Cs2VP4O13 (I4mm); r2SCAN+U (remark: the magnetic order is undecided); maximum local moment m_max: 0.70 μ_B; magnetic polarization J: 0.03 T; energy of the lowest non-ferromagnetic order relative to the ferromagnetic state: 0.0 meV per magnetic atom
trigonal CrNdO6Te (P-31c, no. 163); r2SCAN+U (remark: 4f moments left out); maximum local moment m_max: 2.43 μ_B; magnetic polarization J: 0.00 T; energy of the lowest non-ferromagnetic order relative to the ferromagnetic state: -5 meV per magnetic atom
triclinic Co9FeO20 (P-1, no. 2); r2SCAN+U+rVV10; maximum local moment m_max: 3.34 μ_B; magnetic polarization J: 0.00 T; energy of the lowest non-ferromagnetic order relative to the ferromagnetic state: -24 meV per magnetic atom
rhombohedral Fe3GaLi4O8 (R-3m, no. 166); r2SCAN+U; maximum local moment m_max: 4.00 μ_B; magnetic polarization J: 0.00 T; energy of the lowest non-ferromagnetic order relative to the ferromagnetic state: -3 meV per magnetic atom
monoclinic AuBa2In3 (Cm, no. 8); r2SCAN meta-GGA (remark: the magnetic order is undecided); maximum local moment m_max: 0.04 μ_B; magnetic polarization J: 0.02 T; abs(P(EF)): 17 %
TcCo4Sn6 (I-42m); r2SCAN meta-GGA; maximum local moment m_max: 2.70 μ_B; magnetic polarization J: 0.00 T; abs(P(EF)): 0.00 %; energy of the lowest non-ferromagnetic order relative to the ferromagnetic state: -12.1 meV per magnetic atom
Zr3Ti2Si3 (P63/mcm); r2SCAN meta-GGA (remark: the magnetic order is undecided); maximum local moment m_max: 0.28 μ_B; magnetic polarization J: 0.00 T; abs(P(EF)): 0.00 %; energy of the lowest non-ferromagnetic order relative to the ferromagnetic state: -5 meV per magnetic atom
tetragonal AlGeNi6 (P4/mmm, no. 123); r2SCAN meta-GGA; maximum local moment m_max: 0.34 μ_B; magnetic polarization J: 0.17 T; abs(P(EF)): 73 %; energy of the lowest non-ferromagnetic order relative to the ferromagnetic state: 13 meV per magnetic atom